Simulation summary

HISS predicts that the Sb_Ga defect in zinc-blende gallium monoarsenide (net spin 0 μB at charge +2 and 1 μB at charge +1) (remark: such values missed their lab check) has a Franck–Condon shift dFC in charge state +2, from the geometry of charge state +1 of 0.20 eV, a SHR in charge state +2, from the geometry of charge state +1 of 10, an effective vibrational energy ħΩ of the charge +2 state along the +2/+1 configuration coordinate of 20 meV, a Franck–Condon shift dFC in charge state +1, from the geometry of charge state +2 of 0.20 eV, a SHR in charge state +1, from the geometry of charge state +2 of 10 and an effective vibrational energy ħΩ of the charge +1 state along the +2/+1 configuration coordinate of 19 meV. RPBE on rescaled r²SCAN geometries gives diffusion of interstitial B in tantalum(III) nitride [P-62m] (at rest B takes a site of N and pushes that atom out) (remark: not checked against measurements) a diffusion barrier along [001] without ZPE correction of 3.08 eV and a ZPE-corrected migration barrier in the [001] direction (ZPE from r2SCAN) of 3.06 eV. DFT-PBEsol predicts that the band of the Si-H stretch of SiH bonded to three Ru (one mode per cell) at the reacting site after the step SiH3* → SiH2* + H* (earlier: SiH4 dissociates at its bond to H) on clean Ru(0001) (1.0 nm² cell) (remark: such values missed their lab check in r2SCAN+rVV10; other bonds also changed, which the equation doesn't show; the product may have lower forms) has a harmonic frequency ω of 2095 cm^-1. optB86b-vdW on r²SCAN geometries predicts that K in solid solution in niobium disilicide [P6_222] (rich limits set by the pure elements or spontaneous vacancies, ignoring other compounds) (remark: the same calculation in r2SCAN missed its lab check) has an equilibrium activation energy Q for diffusion via Si vacancies in the Nb-rich limit, measured from its lowest-energy site of 1.92 eV and an activation energy for Si-vacancy-mediated diffusion at equilibrium under Si-rich conditions, referenced to the most stable site of 3.63 eV.